{"formula": "HfF4(100) slab", "case": "reaction Hf(C2H5)* + F* + Zn(C2H5)2(g) → Hf(C2H5)2* + ZnF(C2H5)(g) at a top Hf atom (originally bonded to 6 F), 1.52 nm² supercell", "xc": "rev-vdW-DF2//r2SCAN+rVV10", "remark": "not checked against measurements", "ΔE_rxn for the ligand-uptake step [eV]": 1.50}
{"formula": "GaF3(01-12) surface with one added formula unit of GaF3", "case": "reaction Ga* + F* + Sn(acac)2(g) → Ga(acac)* + SnF(acac)(g) at the added Ga atom (originally bonded to 6 F), 2.01 nm² supercell", "xc": "HSE06-D3(BJ)//r2SCAN+rVV10", "remark": "not checked against measurements", "ΔE_rxn for the ligand-uptake step [eV]": -0.98}
{"formula": "YF3(010) slab", "case": "reaction Y* + F* + Sn(acac)2(g) → Y(acac)* + SnF(acac)(g) at a top Y atom (originally bonded to 8 F), 1.66 nm² supercell", "xc": "r2SCAN+rVV10", "remark": "not checked against measurements", "ΔE_rxn for the ligand-uptake step [eV]": -0.31}
{"formula": "fluorinated m-HfO2(-111), F areal density 18.3 × 10¹⁴ cm⁻²", "case": "reaction Hf(Me2amd)* + F* + H(Me2amd)(g) → Hf(Me2amd)2* + HF(g) (Me2amd = N,N'-dimethylacetamidinate) at a top Hf atom (originally bonded to already come out onto the surface, 6.3 Å from its site, and has 6 F), restructured surface, 1.31 nm² supercell", "xc": "RPBE//r2SCAN+rVV10", "remark": "not checked against measurements; includes a rearrangement of the surface; the surface has many rebuilt forms, and lower ones may exist; the surface is metastable, as it has a lower form", "ΔE_rxn for the ligand-uptake step [eV]": 0.05}
{"formula": "adsorbate-free In2O3(111) (bixbyite)", "case": "reaction InCl3(NH3)* + NH3(g) → InCl3(NH3)2* at a top In atom (originally bonded to 5 O), 1.78 nm² supercell", "xc": "ωB97M-V//r2SCAN+rVV10", "remark": "not checked against measurements; a state may be metastable", "ΔE_rxn for the ligand-uptake step [eV]": -1.28}
{"formula": "α-AlF3(01-12) + 1 AlF3", "case": "reaction Al* + F* + CH3SH(g) → Al(SCH3)* + HF(g) at the added Al atom (originally bonded to 5 F), 1.92 nm² supercell", "xc": "r2SCAN+rVV10", "remark": "not checked against measurements", "ΔE_rxn for the ligand-uptake step [eV]": 0.63}
{"formula": "chlorinated m-HfO2(-111) with 9.2 Cl/nm²", "case": "reaction Hf(CH3CN)* + CH3CN(g) → Hf(CH3CN)2* at a top Hf atom (originally bonded to 4 O and 3 Cl), 1.31 nm² supercell", "xc": "rev-vdW-DF2//r2SCAN+rVV10", "remark": "not checked against measurements; a state may be metastable; includes the strain of a crowded layer; may include a rearrangement of the surface", "ΔE_rxn for the ligand-uptake step [eV]": -0.54}
{"formula": "GaN(0001), with three F for every four top Ga atoms", "case": "reaction GaCl2* + F* + HCl(g) → GaCl3* + HF(g) at a top Ga atom (originally bonded to 3 N and 3 F), 1.40 nm² supercell", "xc": "HSE06-D3(BJ)//r2SCAN+rVV10", "remark": "not checked against measurements; a state may be metastable; the polar slab has an unscreened field", "ΔE_rxn for the ligand-uptake step [eV]": -0.53}
{"formula": "amorphous-phase Al2O3, θ(F) = 7.2 nm⁻²", "case": "reaction Al* + F* + HCl(g) → AlCl* + HF(g) at a top Al atom (originally bonded to 2 O and 2 F), 1.11 nm² supercell", "xc": "ωB97M-V//r2SCAN+rVV10", "remark": "not checked against measurements; one patch of a glass that a learned potential made; the surface is metastable, as it has a lower form", "ΔE_rxn for the ligand-uptake step [eV]": 0.21}
{"formula": "β-ZrF4(100)", "case": "reaction Zr* + F* + CH4(g) → Zr(CH3)* + HF(g) at a top Zr atom (originally bonded to 6 F), 1.54 nm² cell", "xc": "ωB97M-V//r2SCAN+rVV10", "remark": "not checked against measurements", "ΔE_rxn for the ligand-uptake step [eV]": 2.36}
{"formula": "NiCl2(10-14) slab", "case": "reaction Ni(CNCH3)* + CNCH3(g) → Ni(CNCH3)2* at a top Ni atom (originally bonded to 5 Cl), 1.44 nm² supercell", "xc": "r2SCAN+rVV10", "remark": "not checked against measurements", "ΔE_rxn for the ligand-uptake step [eV]": -0.76}
{"formula": "MgF2(110) slab", "case": "reaction Mg(NMe2)* + F* + HNMe2(g) → Mg(NMe2)2* + HF(g) at a top Mg atom (originally bonded to 5 F), 1.58 nm² supercell", "xc": "r2SCAN+rVV10", "remark": "not checked against measurements; a state may be metastable", "ΔE_rxn for the ligand-uptake step [eV]": 2.85}
{"formula": "HfF4(100) slab", "case": "reaction Hf(CH3COO)2* + F* + CH3COOH(g) → Hf(CH3COO)3* + HF(g) at a top Hf atom (originally bonded to 6 F), 1.52 nm² supercell", "xc": "r2SCAN+rVV10", "remark": "not checked against measurements", "ΔE_rxn for the ligand-uptake step [eV]": -0.40}
{"formula": "bare wurtzite ZnO(10-10)", "case": "reaction Zn* + Hacnac(g) → Zn(acnac)* + H* (on O) (acnac = 4-iminopent-2-en-2-olate) at a top Zn atom (originally bonded to 3 O), 1.34 nm² cell", "xc": "RPBE//r2SCAN+rVV10", "remark": "not checked against measurements", "ΔE_rxn for the ligand-uptake step [eV]": -0.91}
{"formula": "fluorinated β-Ga2O3(010), with 11.6 F per nm²", "case": "reaction GaI2* + F* + HI(g) → GaI3* + HF(g) at a top Ga atom (originally bonded to 3 F and 2 O), 1.37 nm² cell", "xc": "RPBE//r2SCAN+rVV10", "remark": "not checked against measurements; a state may be metastable; the surface is metastable, as it has a lower form", "ΔE_rxn for the ligand-uptake step [eV]": -0.93}
{"formula": "clean Cu2O(111)", "case": "reaction Cu* + Hacnac(g) → Cu(acnac)* + H* (on O) (acnac = 4-iminopent-2-en-2-olate) at a top Cu atom (originally bonded to 1 O), 1.24 nm² supercell", "xc": "RPBE//r2SCAN+rVV10", "remark": "not checked against measurements; its electronic state is in doubt", "ΔE_rxn for the ligand-uptake step [eV]": -0.10}
{"formula": "MgCl2(10-14)", "case": "reaction Mg* + en(g) → Mg(en)* (en = ethylenediamine) at a top Mg atom (originally bonded to 5 Cl), 1.56 nm² cell", "xc": "r2SCAN+rVV10", "remark": "not checked against measurements", "ΔE_rxn for the ligand-uptake step [eV]": -1.94}
{"formula": "LaF3(0001) slab", "case": "reaction La* + TMEDA(g) → La(TMEDA)* (TMEDA = tetramethylethylenediamine) at a top La atom (originally bonded to 9 F), 1.33 nm² supercell", "xc": "r2SCAN+rVV10", "remark": "not checked against measurements", "ΔE_rxn for the ligand-uptake step [eV]": -1.36}
{"formula": "InF3(01-12) slab", "case": "reaction In* + F* + CH4(g) → In(CH3)* + HF(g) at a top In atom (originally bonded to 6 F), 1.17 nm² supercell", "xc": "ωB97M-V//r2SCAN+rVV10", "remark": "not checked against measurements", "ΔE_rxn for the ligand-uptake step [eV]": 1.61}
{"formula": "fluorinated m-ZrO2(-111), F areal density 18.0 × 10¹⁴ cm⁻²", "case": "reaction Zr* + F* + CH4(g) → Zr(CH3)* + HF(g) at a top Zr atom (originally bonded to already come out onto the surface, 6.4 Å from its site, and has 6 F), restructured surface, 1.33 nm² supercell", "xc": "ωB97M-V//r2SCAN+rVV10", "remark": "not checked against measurements; includes a rearrangement of the surface; the surface has many rebuilt forms, and lower ones may exist; the surface is metastable, as it has a lower form", "ΔE_rxn for the ligand-uptake step [eV]": 2.34}
{"formula": "adsorbate-free Y2O3(111) (bixbyite)", "case": "reaction Y* + H(Me2amd)(g) → Y(Me2amd)* + H* (on O) (Me2amd = N,N'-dimethylacetamidinate) at a top Y atom (originally bonded to 5 O), 1.94 nm² supercell", "xc": "RPBE//r2SCAN+rVV10", "remark": "not checked against measurements; a state may be metastable", "ΔE_rxn for the ligand-uptake step [eV]": -0.61}
{"formula": "ZnF2(110)", "case": "reaction Zn* + F* + CH3OH(g) → Zn(OCH3)* + HF(g) at a top Zn atom (originally bonded to 5 F), 1.65 nm² cell", "xc": "r2SCAN+rVV10", "remark": "not checked against measurements", "ΔE_rxn for the ligand-uptake step [eV]": 0.03}
{"formula": "NiF2(110) slab", "case": "reaction Ni* + F* + Hacac(g) → Ni(acac)* + HF(g) at a top Ni atom (originally bonded to 5 F), 1.20 nm² supercell", "xc": "HSE06-D3(BJ)//r2SCAN+rVV10", "remark": "not checked against measurements", "ΔE_rxn for the ligand-uptake step [eV]": -0.63}
{"formula": "ScF3(100) at its fivefold site", "case": "reaction Sc(acac)2* + F* + Hacac(g) → Sc(acac)3* + HF(g) at a top Sc atom (originally bonded to 5 F), 1.62 nm² cell", "xc": "HSE06-D3(BJ)//r2SCAN+rVV10", "remark": "not checked against measurements; a state may be metastable; crowded by its periodic images; includes a rearrangement of the surface", "ΔE_rxn for the ligand-uptake step [eV]": 1.87}